First-principles data

According to r²SCAN, Rh2PtZnO6 (space group Cmmm) has an unscreened Drude plasma energy of 2.14 eV, a lowest unscreened intraband plasma energy over electric-field directions of 1.27 eV, a solar absorptance αs (opaque) of 68 %, a T_lum (film thickness 10 nm) of 59 %, a width of the photon-energy range with hyperbolic dispersion of 0.00 eV and a mean imaginary part of the interband dielectric function from 800 to 2500 nm of 11.

According to r²SCAN+rVV10, Pt2Ba4Cl (space group R-3m) has an unscreened Drude plasma energy of 2.38 eV, a lowest unscreened intraband plasma energy over electric-field directions of 1.06 eV, a lowest plasmon frequency of 5.99 eV, a −Re(ε)/Im(ε) at a wavelength of 633 nm of 0.26, a solar absorptance αs (opaque) of 61 % and a T_lum (film thickness 10 nm) of 75 %.

According to r²SCAN, InAu2AgBa (space group I-4m2) has an unscreened Drude plasma energy of 4.90 eV, a lowest unscreened intraband plasma energy over electric-field directions of 4.33 eV, a −Re(ε)/Im(ε) at a wavelength of 633 nm of 1.1, a solar absorptance αs (opaque) of 33 %, a T_lum (film thickness 10 nm) of 40 % and a width of the photon-energy range with hyperbolic dispersion of 0.00 eV.

According to r²SCAN, AuTiHf2N (space group P4/mmm) has an unscreened Drude plasma energy of 3.04 eV, a lowest plasmon frequency of 13.88 eV, a solar absorptance αs (opaque) of 48 %, a T_lum (film thickness 10 nm) of 23 % and a mean imaginary part of the interband dielectric function from 800 to 2500 nm of 22.

At the r²SCAN level, PdZn3 (space group I4/mmm) shows an unscreened Drude plasma energy of 7.18 eV, a lowest unscreened intraband plasma energy over electric-field directions of 5.45 eV, a lowest plasmon frequency of 13.57 eV, a −Re(ε)/Im(ε) at a wavelength of 633 nm of 0.41, a solar absorptance αs (opaque) of 31 % and a T_lum (film thickness 10 nm) of 25 %.

According to r²SCAN, Pd8BAs2 (space group C2/m) has an unscreened Drude plasma energy of 4.38 eV, a lowest unscreened intraband plasma energy over electric-field directions of 3.57 eV, a lowest plasmon frequency of 13.69 eV, a −Re(ε)/Im(ε) at a wavelength of 633 nm of 0.17, a solar absorptance αs (opaque) of 41 % and a T_lum (film thickness 10 nm) of 28 %.

At the r²SCAN level, CoMn2B2 (space group Cmmm) shows an unscreened Drude plasma energy of 4.53 eV, a lowest unscreened intraband plasma energy over electric-field directions of 4.23 eV, a −Re(ε)/Im(ε) at a wavelength of 633 nm of 0.02, a solar absorptance αs (opaque) of 42 %, a T_lum (film thickness 10 nm) of 25 % and a mean imaginary part of the interband dielectric function from 800 to 2500 nm of 35.

According to r²SCAN, ZnAuAgZr (space group F-43m) has an unscreened Drude plasma energy of 3.85 eV, a lowest plasmon frequency of 12.50 eV, a solar absorptance αs (opaque) of 46 %, a T_lum (film thickness 10 nm) of 28 % and a mean imaginary part of the interband dielectric function from 800 to 2500 nm of 32.